Within revTPSS, BeNaP (space group P6$_{3}$/mmc) is found to have an atomic volume of 17.2 Å³ per atom.

Ga$_{4}$ZnLiCo$_{6}$ (space group I4/mmm) (+1% (100) biaxial strain, out-of-plane dimension fixed) was studied in r2SCAN meta-GGA, where its electronic DOS in a window of about ±0.4 eV centered on the Fermi energy equals 0.667 states/eV per atom, its strain energy per atom equals 2.900 meV atom⁻¹ and its average of the two in-plane principal stresses (tension taken as positive) equals 3.932 GPa.

La6GeBi2 (space group Amm2) was studied in SevenNet-0 (machine-learned potential) (remark: doubtful), where its compression modulus equals 46 GPa.

Within GGA-PBEsol, MoMg$_{2}$O$_{4}$ (space group C2/c) is found to have a largest atomic spin magnetic moment of 1.559 μB.

Within r2SCAN meta-GGA, In$_{2}$Ir (space group Fddd) (-1.5% isotropic strain within the (001) plane) is found to have an electronic DOS in a window of about ±0.4 eV centered on the Fermi energy of 0.484 states/eV per atom, a strain energy per atom of 6.373 meV atom⁻¹ and an average of the two in-plane principal stresses (tension taken as positive) of -3.467 GPa.

Within r2SCAN meta-GGA, PbCuDy (space group F$\bar{4}$3m) is found to have an atomic volume of 23.5 Å³ per atom.

Within PBEsol+SOC, Al$_{4}$NiCoRu$_{2}$ (space group P4mm) is found to have an electronic DOS in a window of about ±0.2 eV centered on the Fermi energy of 0.591 states/eV per atom.

Within r2SCAN meta-GGA, GaCoLuO$_{4}$ (space group Cm) is found to have an atomic volume of 11.9 Å³ per atom.